First-principles data

clean Mo(110) surface, Si atom (in C2H6NSi; bonded to N, and to 3 Mo of the surface) of reacted SiH3(NMe2) (split into C2H6NSi (on Mo) and 3 × H (on Mo)), adsorption density 0.89 nm⁻² by r2SCAN+rVV10 (remark: other products may be lower) → internuclear distance of the silicon-nitrogen bond 1.70 angstrom, shortest Si(adsorbate)–Mo(surface) bond length 2.47 angstrom, longest adsorbate–surface Si–Mo bond 2.57 angstrom, vertical position with respect to the top non-H surface atom prior to adsorption 1.8 angstrom